cubic AlCu2Mo (F-43m)
functional: SevenNet-0 (machine-learned potential)
shear modulus (Hill average): 18.48 GPa
Young's modulus (Hill average): 53.50 GPa
elastic constant C11: 170.9 GPa
elastic constant C12: 168.5 GPa
elastic constant C44: 56.14 GPa
Poisson's ratio (Hill average): 0.447

rhombohedral Cr3Nb3Si2 (R32)
functional: r²SCAN
computed band gap: 0.00 eV

hexagonal C2TeZn5 (P-62m), ε_biax = -1% in the (0001) plane
functional: PBE+D3
volume: 16.2 Å³/atom

ordered Hf0.75Ti0.25Se2, free-standing 2D crystal, uniaxial strain of +1% in the sheet plane, transverse to the shortest primitive vector, no Poisson relaxation
functional: GGA-PBEsol
ionization potential: 5.51 eV